First-principles data

* non-crystalline In-Ga oxide of metal composition In:Ga = 3:1, In atom (bonded to 6 O; 3.39 Å from the defect) at an O vacancy holding two H (charge 0; as two H on metals; the missing O was bonded to 3 In and 1 Ga; nearest metals Ga at 2.1 Å, In at 2.2 Å, In at 2.2 Å, In at 2.3 Å and In at 3.6 Å): LAK on r2SCAN geometries (remark: such values missed their lab check, which had only other elements; a learned potential made the glass) quadrupole coupling C_Q of ¹¹⁵In 238 MHz